Calculated properties

crystal	symmetry	system	method	remark	result
Au2Cu3	Immm	-	HSE	-	D(E) averaged from about 0.2 eV below to about 0.2 eV above E_F 0.227 states/eV per atom
Cr4InAlC2	P-6m2	(11-20) surface, 5.7 Å film	HSE	doubtful	WF 4.13 eV
NiPdPtMo	P4mm, no. 99	-	EAM (force field)	doubtful: it relaxed to a cell whose proportions differ from the given one's by over 8%	volume 14.2 A^3/atom
InNi₂U₂	P4/mbm, no. 127	Mg_{In} defect, 1 in 6	GGA-PBEsol	-	D(E) averaged from about 0.4 eV below to about 0.4 eV above E_F 2.424 states/eV per atom; total spin magnetic moment of the cell 12.12 μ_B; maximum atom-resolved spin moment 1.011 μ_B
VGa₄O₈	C2/m, no. 12	Co_{Ga} defect (4-fold site), 1 in 8	GGA-PBEsol	-	energy of substitution 2.89 eV
FeRhNi2	I4/mmm	(100) surface, 8.9 Å film	r²SCAN	-	WF 4.61 eV
Cd3Zn4Te7	R3m	-	HSE	-	calculated maximum gap around the Fermi energy 1.667 eV; calculated HOMO-LUMO gap 1.667 eV
CdRbGeAs₂(010)	P-1, no. 2	15.6 Å film	HSE	-	calculated energy band gap 1.50 eV
MoHfBa₂O₆	Fm-3m, no. 225	V_{Ba}[0] defect, 40-atom cell	GGA-PBEsol	-	D(E) averaged from about 0.4 eV below to about 0.4 eV above E_F 0.399 states/eV per atom; total spin magnetic moment of the cell 0.000 μ_B; maximum atom-resolved spin moment 0.000 μ_B
BiScTe₃	-	isolated sheet	WC	doubtful	conduction band minimum below the vacuum level 4.56 eV
Ga₆In₂Se₇S	P3m1, no. 156	As_{Se} defect (site 3 of 7), 1 in 21	DD-PBE0	-	calculated maximum gap around the Fermi energy 0.701 eV; calculated HOMO-LUMO gap 0.160 eV; maximum atom-resolved spin moment 0.220 μ_B
SrLaAuIn	F-43m	-	HSE	-	D(E) averaged from about 0.4 eV below to about 0.4 eV above E_F 0.554 states/eV per atom
Ga₂Ru	Fddd, no. 70	-	GGA-PBEsol	-	volume 14.0 A^3/atom
HgBe₃S₄	P-43m, no. 215	-	HSE	-	volume 16.9 A^3/atom
Ti₃HfC₂N₂	Pmmm, no. 47	V_{Ti}[0] defect (next to 2 C and 4 N), 32-atom cell, from the pure elements	r²SCAN	-	formation enthalpy 4.89 eV
InAgMg₂Se₄	Cm, no. 8	-	r²SCAN	-	enthalpy of formation -0.98 eV atom⁻¹
PdRh₆Ru	P4/mmm, no. 123	V_{Rh}[0] defect (next to 2 Pd, 8 Rh and 2 Ru), 32-atom cell	r²SCAN	-	D(E) averaged from about 0.4 eV below to about 0.4 eV above E_F 1.231 states/eV per atom
AlIn₄AsSb₄	P1, no. 1	-	r²SCAN	-	a-axis length 4.514 Å; unit-cell parameter b 6.373 Å; unit cell dimension c 11.93 Å
L21 AlCu₂Ti	-	Ca_{Ti} defect, 1 in 8	SG4	-	D(E) averaged from about 0.4 eV below to about 0.4 eV above E_F 0.379 states/eV per atom
Pt₅Rh₆Ta(010)	Cmmm, no. 65	5.8 Å film	HSE	-	WF 5.12 eV
HfSn2GeO8	Immm	neutral Ge-on-Sn antisite, 24-atom cell	DSH	-	calculated maximum gap around the Fermi energy 4.074 eV; calculated HOMO-LUMO gap 4.074 eV
W₃Li₄Na₂O₁₂	P-1, no. 2	-	r²SCAN	-	average high-frequency dielectric constant 2.531; long-wavelength index of refraction (isotropic average) 1.591
WN	Pm-3m	(110) surface, 6.7 Å film	HSE	doubtful: it includes the strain energy of another functional's geometry	E_surf 3.72 J/m^2
Pd₂YSb	-	(11-20)-oriented film, about 11 Å thick (on the ordered crystal's own axes), with Ag for the outermost Pd	HSE	doubtful: this k-mesh is coarse for a metal	WF 4.23 eV